{"formula": "Na₂TlAgCl₆ (sodium thallium silver chloride)", "sg": "No. 146", "xc": "HSE06", "calculated smallest direct band-gap energy E_g,dir [eV]": 1.99, "calculated band gap including spin-orbit coupling [eV]": 1.97, "calculated lowest direct bandgap including spin-orbit interaction [eV]": 1.97}
{"formula": "Bi₂MoO₈Sb", "sg": "No. 65", "xc": "HSE06", "calculated smallest direct band-gap energy E_g,dir [eV]": 2.14}
{"formula": "K3HoBr6", "sg": "P21/c", "xc": "HSE06", "remark": "4f levels left out", "calculated smallest direct band-gap energy E_g,dir [eV]": 5.90}
{"formula": "Li₃Ca₂PaS₆ (lithium calcium protactinium sulfide)", "sg": "No. 12", "xc": "HSE06", "calculated smallest direct band-gap energy E_g,dir [eV]": 3.40, "calculated band gap including spin-orbit coupling [eV]": 3.33, "calculated lowest direct bandgap including spin-orbit interaction [eV]": 3.34}
{"formula": "C₂₄H₂₀Cl₂CuN₄O₄", "sg": "No. 2", "xc": "r²SCAN+rVV10", "calculated smallest direct band-gap energy E_g,dir [eV]": 1.75}
{"formula": "MgO₅Se₂", "sg": "No. 60", "xc": "GW (G₀W₀@r²SCAN)", "calculated smallest direct band-gap energy E_g,dir [eV]": 5.50, "quasi-particle pole strength at the valence band top": 0.79, "quasiparticle renormalization factor Z at the CBM": 0.81, "calculated band gap including spin-orbit coupling [eV]": 5.49, "calculated lowest direct bandgap including spin-orbit interaction [eV]": 5.49}
{"formula": "RbCeCoS₃ (rubidium cerium cobalt sulfide)", "sg": "No. 63", "xc": "HSE06", "calculated smallest direct band-gap energy E_g,dir [eV]": 1.03}
{"formula": "Rb₂SrNiF₆ (rubidium strontium nickel fluoride)", "sg": "No. 225", "xc": "HSE06", "calculated smallest direct band-gap energy E_g,dir [eV]": 6.56}
{"formula": "C₁₂H₈Cl₂FeO₄S₈", "sg": "No. 2", "xc": "HSE06", "calculated smallest direct band-gap energy E_g,dir [eV]": 0.66}
{"formula": "Na₃SmTb₂S₆ (sodium samarium terbium sulfide)", "sg": "No. 12", "xc": "HSE06", "remark": "4f levels left out", "calculated smallest direct band-gap energy E_g,dir [eV]": 3.50}
{"formula": "CuNiIO6", "sg": "P42nm", "xc": "HSE06", "calculated smallest direct band-gap energy E_g,dir [eV]": 1.13}
{"formula": "C₁₃H₁₄N₄O₃S", "sg": "No. 2", "xc": "r²SCAN+rVV10", "calculated smallest direct band-gap energy E_g,dir [eV]": 3.31}